- VLi2NaS2Se2 (Cmm2): r2SCAN cell volume per atom 31.6 A^3/atom
- ScInN2 (I41/amd), at 7.5 GPa: BLYP calculated E_g^dir 1.881 eV